Calculated properties

formula & symmetry & case & functional & remark & result \\
\hline
pristine molybdenum (110) substrate & - & N atom (bonded to 2 C and Ti, and to Mo of the surface; one of 3 alike) of intact adsorbed Ti(NMe2)4, θ = 0.89 nm⁻² & r2SCAN ΔSCF on r2SCAN+rVV10 geometries & not checked against measurements & Fermi-referenced N 1s BE plus the adsorbate-free surface's work function, minus the 1s BE of nitrogen bonded to 2 C and Ti in gas-phase TDMAT 0.44 eV; initial-state part of the N 1s shift (relative to N bonded to 2 C and Ti in gaseous Ti(NMe2)4, after adding the adsorbate-free surface's work function) 2.52 eV; final-state (screening) part of the N 1s shift (relative to N bonded to 2 C and Ti in gaseous Ti(NMe2)4, after adding the adsorbate-free surface's work function) -2.08 eV \\
am-SiO2 with a surface OH concentration of 4.1 per nm² & - & N atom (in C6H16N, which has no bond to the surface; bonded to H and 3 C; donating an H bond to O) of reacted NEt3 (turned into C6H16N (with H from the slab, with no bond to the surface)), θ = 0.69 nm⁻² & r2SCAN ΔSCF on r2SCAN+rVV10 geometries & not checked against measurements; one small patch, and a learned potential made the glass; the surface is metastable, as it has a lower form; other products may be lower & core-level N 1s binding-energy shift (relative to N bonded to 3 C in gaseous NEt3) 2.74 eV; initial-state part of the N 1s shift (relative to N bonded to 3 C in gaseous NEt3) 3.49 eV; final-state (screening) part of the N 1s shift (relative to N bonded to 3 C in gaseous NEt3) -0.75 eV \\
SiO2-covered Si3N4 & - & N atom (bonded to 3 Si at 1.71 to 1.74 Å; 4.6 Å from the defect's centre; 1.8 Å into the amorphous Si3N4 from the interface) at an O vacancy (charge 0; 1.4 Å into the amorphous SiO2 from the interface) in a stack & r2SCAN ΔSCF on HSE06 geometries & atoms' shifts narrowly missed their lab check; one small model of the interface; atoms move off their sites & ΔBE(N 1s) vs. the interior mean of defect-free amorphous Si3N4 -0.12 eV \\
Si3N4 on Si(001) & - & N atom (bonded to 3 Si at 1.69 to 1.85 Å; 3.3 Å from the defect's centre; 2.0 Å into the amorphous Si3N4 from the interface) at interstitial H (charge -1; 1.1 Å into the amorphous Si3N4 from the interface) in a stack & r2SCAN ΔSCF on HSE06 geometries & atoms' shifts narrowly missed their lab check; one small model of the interface & N 1s CLS vs. the same atom with the defect absent -0.95 eV \\
(111) surface of TiN with a full oxygen overlayer where the next nitrogen layer would lie and hydrogen on every third oxygen atom & - & N atom (in C2H8N, which has no bond to the surface; bonded to 2 H and 2 C; donating 2 H bonds to O) of reacted HNMe2 (turned into C2H8N (with H from the slab, with no bond to the surface)), θ = 1.08 nm⁻² & r2SCAN ΔSCF on r2SCAN+rVV10 geometries & not checked against measurements; an idealized termination; other products may be lower; the hole is probably overscreened in this small cell; a charge-transfer final state, so the main line may lie higher & core-level N 1s binding-energy shift (relative to N bonded to H and 2 C in gaseous HNMe2, after adding the adsorbate-free surface's work function) 1.29 eV; final-state (screening) part of the N 1s shift (relative to N bonded to H and 2 C in gaseous HNMe2, after adding the adsorbate-free surface's work function) -1.98 eV \\
IGZO (InGaZnO4) & P2/m & antisite gallium on the zinc sublattice neighboring nitrogen replacing oxygen, Ga and Zn ordered in rows, charge 0, on the O site with 2 Ga at 1.89 to 1.90 Å and 2 Zn at 1.99 to 2.34 Å, atom: N with 3 Ga at 1.89 to 2.00 Å and 1 Zn at 1.96 Å, part of the defect & r2SCAN ΔSCF & such values missed their lab check & N 1s XPS chemical shift vs. N on the O site (q = -1) 0.92 eV; initial-state N 1s binding-energy shift with respect to the N_O defect with charge -1 0.88 eV; N 1s XPS shift due to final-state effects (referenced to nitrogen substituting for oxygen in the -1 charge state) 0.04 eV \\
Si3N4 on the polar faces of GaN & - & N atom (bonded to 3 Si at 1.72 to 1.75 Å; 3.2 Å from the defect's centre; 3.3 Å into the amorphous Si3N4 from the interface at the Ga face (0001) of GaN) at an N vacancy (charge +1; 3.7 Å into the amorphous Si3N4 from the interface at the Ga face (0001) of GaN) in a stack & HSE06 ΔSCF & atoms' shifts narrowly missed their lab check; one small model of the interface; includes a wider rearrangement of the stack; includes this model's interface dipole & N 1s binding energy shift referenced to the average in the interior of defect-free GaN 0.14 eV \\
wurtzite gallium(III) nitride & P63mc & beryllium replacing gallium, charge -1, atom: N with 1 Be at 1.83 Å and 3 Ga at 1.93 Å, 1.8 Å from the defect & r2SCAN ΔSCF & such values missed their lab check & ΔBE(N 1s) vs. defect-free bulk -0.83 eV; initial-state contribution to the N 1s core-level shift relative to the perfect crystal -0.87 eV; final-state relaxation contribution to the N 1s BE shift from the perfect-lattice value 0.04 eV \\
bare Ru(0001) & - & N atom (in C6H14N; bonded to 2 C, and to Ru of the surface) of the adsorbed product of the step SiH3(NiPr2) → SiH3* + NiPr2*, coverage 0.99 per nm² & r2SCAN ΔSCF on r2SCAN+rVV10 geometries & not checked against measurements; the product may have lower forms & N 1s binding energy shift relative to N bonded to 2 C and Si in gas-phase SiH3(NiPr2), with the work function of the adsorbate-free surface added -1.44 eV; initial-state part of the N 1s shift (relative to N bonded to 2 C and Si in gaseous SiH3(NiPr2), after adding the adsorbate-free surface's work function) 2.17 eV; final-state (screening) part of the N 1s shift (relative to N bonded to 2 C and Si in gaseous SiH3(NiPr2), after adding the adsorbate-free surface's work function) -3.61 eV \\
NH2/NH-terminated β-Si3N4(0001) with 6.0 NH2 nm⁻² and 6.0 NH nm⁻² & - & N atom (in Cl2H2HfN; bonded to 2 H and Hf; accepting an H bond from N) of the adsorbed product of the step N-HfCl3* + NH3 → N-HfCl2(NH2)* + HCl (earlier: HfCl4 binds at N-H and loses Cl as HCl), θ = 0.67 nm⁻² & HSE06 ΔSCF on r2SCAN+rVV10 geometries & not checked against measurements; the product may have lower forms & N 1s core-level shift with respect to N bound to 3 H atoms in gaseous NH3 -4.36 eV \\
TiN(001)/amorphous Al2O3/TiN(001) with an excess of 5.2 O atoms nm⁻² & - & N atom (bonded to 6 Ti at 1.97 to 2.55 Å; 2.2 Å from the defect's centre; 1.9 Å into the electrode from the electrode's outer plane) at interstitial O (3.2 Å into the electrode from the electrode's outer plane) in a stack & r2SCAN ΔSCF & atoms' shifts narrowly missed their lab check; one small model of the interface; the stack has a lower, rebuilt form & N 1s CLS vs. the same atom with the defect absent -0.71 eV \\
hydroxylated monoclinic HfO2(-111) surface (2.3 terminal OH/nm², 2.3 bridging OH/nm²) & - & N atom (bonded to 2 C and Ta; one of 5 alike) of intact adsorbed Ta(NMe2)5, θ = 0.76 nm⁻² & r2SCAN ΔSCF on r2SCAN+rVV10 geometries & not checked against measurements; at best metastable, as a reacted form is lower & core-level N 1s binding-energy shift (relative to N bonded to 2 C and Ta in gaseous Ta(NMe2)5, 1.45, 1.45 and 2.04 Å from its heavy neighbours) -0.66 eV; initial-state part of the N 1s shift (relative to N bonded to 2 C and Ta in gaseous Ta(NMe2)5, 1.45, 1.45 and 2.04 Å from its heavy neighbours) 0.33 eV; final-state (screening) part of the N 1s shift (relative to N bonded to 2 C and Ta in gaseous Ta(NMe2)5, 1.45, 1.45 and 2.04 Å from its heavy neighbours) -0.99 eV \\
wurtzite aluminum nitride & - & arsenic replacing aluminum, charge -2, atom: N with 3 Al at 1.84 to 1.88 Å and 1 As at 2.02 Å, 2.0 Å from the defect & PBEsol ΔSCF on r2SCAN geometries & such values missed their lab check & ΔBE(N 1s) vs. defect-free bulk -1.17 eV \\
pristine iridium (111) substrate & - & N atom (in N2; bonded to N) of reacted N2O (split into N2 (on Ir) and O (on Ir)), θ = 0.98 nm⁻² & RPBE ΔSCF on r2SCAN+rVV10 geometries & not checked against measurements; other products may be lower & N 1s core-electron binding energy shift (ΔCEBE) from N-bound N in N2O vapor, vacuum-referenced by adding the adsorbate-free surface's work function -4.10 eV \\
wurtzite ZnO & P63mc & N on O's site next to a vacancy of O, charge +1, atom: N with 4 Zn at 1.86 to 1.93 Å, part of the defect & HSE06 ΔSCF on r2SCAN geometries & such values missed their lab check & N 1s XPS chemical shift vs. N on the O site (q = -1) 1.13 eV \\
bare Rh(111) & - & N atom (in N2; bonded to N) of reacted N2O (split into N2 (on Rh) and O (on Rh)), coverage 1.01 per nm² & PBEsol ΔSCF on r2SCAN+rVV10 geometries & not checked against measurements; other products may be lower & core-level N 1s binding-energy shift (relative to N bonded to N and O in gaseous N2O, after adding the adsorbate-free surface's work function) -8.17 eV \\
bare GaAs(110) surface & - & N atom (in C6H18HfN3; bonded to 2 C and Hf; one of 2 alike) of the adsorbed product of the step Hf(NMe2)4 → Hf(NMe2)3* + NMe2*, θ = 0.74 nm⁻² & HSE06 ΔSCF on r2SCAN+rVV10 geometries & not checked against measurements; the product may have lower forms & N 1s binding energy minus that of N bonded to 2 C and one Hf in Hf(NMe2)4 gas 0.19 eV \\
beta-Ga2O3 & C2/m & N on O's site next to N on O's site, charge +2, on the O site with 3 Ga at 1.84 to 1.94 Å, atom: N with 1 N at 1.25 Å and 2 Ga at 1.99 to 2.18 Å, part of the defect & HSE06 ΔSCF on r2SCAN geometries & such values missed their lab check & N 1s XPS chemical shift vs. N on the O site (q = -1) 5.15 eV \\
clean α-Al2O3(0001) & - & N atom (bonded to 2 C and Si, and to Al of the surface) of intact adsorbed SiMe3(NMe2), θ = 0.73 nm⁻² & HSE06 ΔSCF on r2SCAN+rVV10 geometries & not checked against measurements & XPS chemical shift of N 1s with respect to N bonded to 2 C and one Si in gaseous (dimethylamino)trimethylsilane 1.20 eV \\
4H-SiC & P63mc & interstitial N next to interstitial N, 4H polytype, charge 0, on the C site with 4 Si at 1.89 Å, atom: N with 2 C at 1.46 to 1.53 Å and 1 Si at 1.65 Å, part of the defect & HSE06 ΔSCF on r2SCAN geometries & such values missed their lab check & N 1s XPS chemical shift vs. N on the C site (q = +1) -1.52 eV \\
Si3N4 on the polar faces of Al0.25Ga0.75N & - & N atom (bonded to 1 Al at 1.81 Å and 2 Ga at 1.85 Å; 3.7 Å from the defect's centre; 1.0 Å into the Al0.25Ga0.75N from the interface at the N face (000-1) of Al0.25Ga0.75N) at an N vacancy (charge -1; 2.3 Å into the amorphous Si3N4 from the interface at the N face (000-1) of Al0.25Ga0.75N) in a stack & PBEsol ΔSCF on HSE06 geometries & atoms' shifts narrowly missed their lab check; one small model of the interface; includes a wider rearrangement of the stack; a bond of the stack has broken & N 1s CLS vs. the same atom with the defect absent -2.55 eV; initial-state contribution to the N 1s core-level shift relative to the same atom without the defect -2.08 eV; N 1s chemical shift due to final-state effects, relative to the same atom in the defect-free system -0.47 eV \\
bare RuAl(110) surface & - & N atom (in C2H5N; bonded to 2 C, and to Al and Ru of the surface) of reacted Ta(NMe2)5 (split into C8H24N4Ta (on Al and Ru), C2H5N (on Al and Ru) and H (on Ru)), θ = 1.00 nm⁻² & RPBE ΔSCF on r2SCAN+rVV10 geometries & not checked against measurements; other products may be lower & N 1s binding energy plus the adsorbate-free surface's work function, minus the mean 1s binding energy of the inequivalent N atoms bonded to 2 C and Ta in gas-phase Ta(NMe2)5 0.64 eV \\
clean Si(100)-p(2×2) surface with asymmetric dimers & - & N atom (bonded to O and Co, and to Si of the surface) of intact adsorbed Co(CO)3(NO), θ = 0.85 nm⁻² & HSE06 ΔSCF on r2SCAN+rVV10 geometries & not checked against measurements; less sure, as electrons probably drifted into a level that the hole pulls down & N 1s BE shift (ref. N bound to O and Co in Co(CO)3(NO) gas) -5.71 eV \\
2H-molybdenum disulphide & P63/mmc & nitrogen replacing sulfur neighboring phosphorus replacing sulfur, 2H polytype, at the measured lattice, charge 0, atom: N with 3 Mo at 2.00 Å and 1 P at 2.02 Å, part of the defect & r2SCAN ΔSCF & such values missed their lab check & N 1s XPS chemical shift vs. N on the S site (q = -1) 2.16 eV; initial-state N 1s binding-energy shift with respect to the N_S defect with charge -1 2.08 eV; N 1s XPS shift due to final-state effects (referenced to nitrogen substituting for sulfur in the -1 charge state) 0.08 eV \\